DFT results

Q: What does HSE06 on r²SCAN geometries give for aluminum(III) oxide [R-3c, No. 167] (corundum-type, under pure shear stress along [1-100] on (0001)) (remark: the same calculation in r2SCAN missed its lab check)?
A: The ideal shear strength (estimated at the r2SCAN peak strain) is 17.0 GPa.

Q: What does ωB97M-V/SMD//B3LYP-D4 give for H3PO4-mediated Zr–O bond scission in the ZrO2 model cluster Zr(OH)3-OZr(OH)3 in water (1 M etchant, 3 more waters treated explicitly, bond from the metal to the incoming group forms first) (remark: this method missed its lab check; the metal has fewer neighbors than in many solids, so may react far more easily than its film; the metal may hold too few waters; ωB97M-V's barriers on metals are below measured ones; forms with a further bridge, which can be much lower, were left out)?
A: The ΔG‡(25 °C, largest rise from reactants or any earlier minimum) is 75.4 kJ/mol and the log10 of the Eyring rate constant per bond (s⁻¹) at 25 °C and 1 M etchant is -0.4.

Q: What does r²SCAN+rVV10 give for the reaction Si2H6(g) + H* → SiH3* + SiH4(g) (exchange with a surface group; the molecule's Si atom gives one of its own H atoms to the leaving group, and takes the surface's) at a surface Si atom on H-covered Si(001)-2×1, strained by +3.0% in its plane (2.51 nm² cell)?
A: The Si-Si internuclear distance across the new bond in the optimized product structure is 2.34 angstrom and the interatomic distance of the newly created Si-H bond in the reaction product is 1.49 angstrom.

Q: What does HSE give for H interstitial near the interface of SiO2 and Si0.5Ge0.5(001) strained to Si (depth 2.1 Å in Si0.5Ge0.5 (interface 1), 2-fold Si coordination for q = +1, 1-fold for q = -1) (remark: one site in one model; shallow levels aren't counted; its depth differs with its charge)?
A: The equilibrium charge state with EF = E_VBM of Si0.5Ge0.5 is 1 e and the most stable defect charge when the Fermi energy is at the bottom of the Si0.5Ge0.5 conduction band is -1 e.

Task: estimate the r²SCAN-D4//ωB97X-D3(BJ) result for the reactant complex of the gas-phase reaction HfI4 + Si(OCH3)(OSiH3)3 → Hf(CH3O)I3 + SiI(OSiH3)3 (singlet; second reactant: a molecular model of a methoxy group; surface modeled: silica) (remark: not checked against measurements).
Answer: enthalpy relative to the separated reactants at 298 K -71.2 kJ/mol

Task: estimate the rev-vdW-DF2 result for Mo(PF3)2 adsorbed on Si-terminated tetragonal MoSi2(112).
Answer: net QTAIM charge on the adsorbate -0.13 e, ΔΦ_ads at an area of 1.24 nm² per adsorbate 0.61 eV and highest harmonic wavenumber of the adsorbate 837 cm-1

Q: What does rev-vdW-DF2 give for the dissociation step *RhCl(CO)2 → *RhCl(CO) + *CO on the (111) facet of Rh?
A: The transition-state Rh–C bond length for the bond being broken is 2.51 angstrom, the ν_imag of the transition state (magnitude, slab frozen) is 258 cm-1, the total net Bader charge of the adsorbed species in the TS geometry is -0.56 e and the zero-point energy contribution to the forward activation barrier is -0.02 eV.

Task: estimate the HSE06-D3//r²SCAN+rVV10 result for pyridine adsorbed on bare GaN(10-10) (molecular adsorption, coverage 1.01 nm⁻²) (remark: not checked against measurements).
Answer: ΔE_ads (negative means binding) -1.76 eV